CaYbBr4 in C2/m was studied in r²SCAN+rVV10, where its mean electron mass equals 0.75 m_e.
trigonal sodium strontium vanadium fluoride NaSrVF₆ in P312 was studied in r²SCAN+U, where its electron density of states mass equals 15 m_e, its effective density of conduction states at 300 K equals 1.5e+21 per cm³, its distance to the next conduction band of its spin equals 2.12 eV, its distance to the conduction bottom of the other spin equals 1.24 eV, its hole density of states mass equals 23 m_e and its effective density of valence states at 300 K equals 2.8e+21 per cm³.
Within r²SCAN+rVV10, monoclinic GaLa₄SeTe₂ in P2/m is found to have an energy of formation of -1.67 eV/atom.
Within r²SCAN, tetragonal Cu₂GaInNi₂Ti₂ in P-4m2 is found to have an electrons per atom (filled shells, Ti 3d) of 3.0, a band centre from the Fermi level (filled shells, Ti 3d) of -2.07 eV, an electrons per atom (filled shells, Ni 3d) of 8.9, a band centre from the Fermi level (filled shells, Ni 3d) of -2.04 eV, an electrons per atom (filled shells, Cu 3d) of 9.7 and a band centre from the Fermi level (filled shells, Cu 3d) of -3.61 eV.
Within r²SCAN+rVV10 shifted to the HSE06 gap, orthorhombic potassium gadolinium zinc sulfide KGdZnS₃ in Cmcm is found to have a refractive index at long wavelengths of 2.20, an electronic permittivity of 4.84, a refractive index at 589 nm of 2.30, a birefringence at long wavelengths of 0.113, a birefringence at 589 nm of 0.136 and a Abbe number of 17.
Within r²SCAN, RbKTiO3 in P21/m is found to have a hole mass (along b) of 1.2 m_e, a hole mass (at 10° from [101]) of 8.9 m_e and a hole mass (at 9° from [10−1]) of 26 m_e.
monoclinic O₆Rb in C2/c was studied in r²SCAN, where its electron density of states mass equals 2.5 m_e, its effective density of conduction states at 300 K equals 1e+20 per cm³, its distance to the next conduction band of its spin equals 0.05 eV, its hole mass equals 8.0 m_e, its hole density of states mass equals 15 m_e and its effective density of valence states at 300 K equals 1.4e+21 per cm³.
monoclinic Cu₃F₄K₂O₁₂P₄ in P2₁/c was studied in HSE, where its computed band gap equals 3.90 eV.
Within r²SCAN, tetragonal Sr-Hg compound Sr₃Hg₂ in P4/mbm is found to have a colour CIELAB (L*) of 87, a colour CIELAB (a*) of 2, a colour CIELAB (b*) of -5 and a colour CIELAB (C*) of 6.
Within r²SCAN, tetragonal Ta-Pd-Zn compound TaPd₉Zn₂ in P4/mmm is found to have an energy of formation of -0.42 eV/atom.
Within r²SCAN, rhombohedral Zr-V-Mo compound Zr₂VMo₃ in R-3m is found to have a unscreened plasma energy of free electrons of 4.44 eV, a least unscreened plasma energy over polarisations of 3.65 eV, a lowest plasmon of 10.24 eV, a plasmonic quality −ε1/ε2 at 633 nm of 0.00, a sunlight absorbed by an opaque piece of 36 % and a daylight through a 10 nm film of 12 %.
Within r²SCAN, triclinic LiO₁₂TaTe₃ in P1 is found to have a field gradient Vzz (Li) of 0.121 ×10²¹ V/m², a field gradient's asymmetry (Li) of 0.22, a quadrupole coupling size (Li) of 0.117 MHz, a highest NQR line (Li) of 0.059 MHz, a field gradient Vzz (Ta) of -9.00 ×10²¹ V/m² and a field gradient's asymmetry (Ta) of 0.21.
monoclinic manganese palladium oxide Mn₂PdO₆ in C2/m was studied in r²SCAN+U+rVV10, where its elastic constant (C11) equals 121 GPa, its elastic constant (C12) equals 55.1 GPa, its elastic constant (C13) equals 99.6 GPa, its elastic constant (C22) equals 344 GPa, its elastic constant (C23) equals 50.4 GPa and its elastic constant (C33) equals 139 GPa.
tetragonal BCuGdO₅Ra in P4bm was studied in r²SCAN, where its electron mass (in the ab plane) equals 0.68 m_e and its electron mass (along c) equals 44 m_e.
Within r²SCAN+U, triclinic FeMgO₁₄P₄V in P1 is found to have a largest spin moment within a sphere of 4.01 μB.
BaSnTe2 in P4/mmm was studied in r²SCAN+rVV10, where its volume equals 38.0 Å³/atom.